DFT results

| Formula | Symmetry | Functional | Result |
|---|---|---|---|
| LaPd2Zn | Pnma | r2SCAN | resistivity–mean free path product along the worst axis 23.6 ×10⁻¹⁶ Ω m² |
| Ba4Pd2Ag5 | P2/m | r2SCAN | resistivity–mean free path product along the worst axis 37.1 ×10⁻¹⁶ Ω m² |
| Sr2NiAgN | P4/mmm | r2SCAN | resistivity–mean free path product along the worst axis 31.2 ×10⁻¹⁶ Ω m²; transport spin polarization Pt -28 % |
| Dy2Ni12P7 | P-6 | r2SCAN | resistivity–mean free path product along the worst axis 59.7 ×10⁻¹⁶ Ω m² |
| V2RhC | R-3m | r2SCAN | resistivity–mean free path product along the worst axis 21.0 ×10⁻¹⁶ Ω m² |
| La3Mg9Ag2 | Immm | r2SCAN | resistivity–mean free path product along the worst axis 28.2 ×10⁻¹⁶ Ω m² |
| Ba2Pd5Au5 | Pmmm | r2SCAN | resistivity–mean free path product along the worst axis 45.3 ×10⁻¹⁶ Ω m² |
| Ca2Au4ZnSn3 | P-4m2 | r2SCAN | resistivity–mean free path product along the worst axis 19.6 ×10⁻¹⁶ Ω m² |
| LaYMn2Si4 | Pm | r2SCAN | resistivity–mean free path product along the worst axis 38.0 ×10⁻¹⁶ Ω m² |
| InGaBi | P21/m | r2SCAN+rVV10 | resistivity–mean free path product along the worst axis 13.3 ×10⁻¹⁶ Ω m² |
| MgCo2Ga | P4/mmm | r2SCAN | resistivity–mean free path product along the worst axis 26.2 ×10⁻¹⁶ Ω m² |
| PdAu2Bi2 | C2/m | r2SCAN | resistivity–mean free path product along the worst axis 19.1 ×10⁻¹⁶ Ω m² |
| Ca3IrZn2 | Pnma | r2SCAN | resistivity–mean free path product along the worst axis 44.9 ×10⁻¹⁶ Ω m² |
| LaSc2Au3 | P4/mmm | r2SCAN | resistivity–mean free path product along the worst axis 30.5 ×10⁻¹⁶ Ω m²; transport spin polarization Pt -2 % |
| InZrTe2 | R3m | r2SCAN+rVV10 | resistivity–mean free path product along the worst axis 42.7 ×10⁻¹⁶ Ω m² |
| MnSAt | Pmmn | r2SCAN+rVV10 | resistivity–mean free path product along the worst axis 505 ×10⁻¹⁶ Ω m² |
| Y3Zn2Al9 | Immm | r2SCAN | resistivity–mean free path product along the worst axis 25.1 ×10⁻¹⁶ Ω m² |
| YMgSn3 | Pbcm | r2SCAN | resistivity–mean free path product along the worst axis 27.9 ×10⁻¹⁶ Ω m² |
| Sr2Pd2Sb | C2/c | r2SCAN+rVV10 | resistivity–mean free path product along the worst axis 55.4 ×10⁻¹⁶ Ω m² |
| PdSbS | Pca21 | r2SCAN | resistivity–mean free path product along the worst axis 26.9 ×10⁻¹⁶ Ω m² |
| Ca2Cu4GaSn3 | P-4m2 | r2SCAN | resistivity–mean free path product along the worst axis 15.9 ×10⁻¹⁶ Ω m² |
| IrPtSb4 | P21/c | r2SCAN | resistivity–mean free path product along the worst axis 22.5 ×10⁻¹⁶ Ω m² |
| Ag3Sc2GeSe6 | C2/m | r2SCAN | resistivity–mean free path product along the worst axis 72.6 ×10⁻¹⁶ Ω m² |
| Mg4In5Bi2 | P-1 | r2SCAN | resistivity–mean free path product along the worst axis 22.8 ×10⁻¹⁶ Ω m² |